Computed values

Compound & Space group & Case & Method & Remark & Solution energy of Ga relative to bulk Ga [eV] \\
\hline
RhSi & Pnma & interstitial Ga & PBEsol on r²SCAN geometries & not checked against measurements; it pushes an atom of Si off its site & 2.50 \\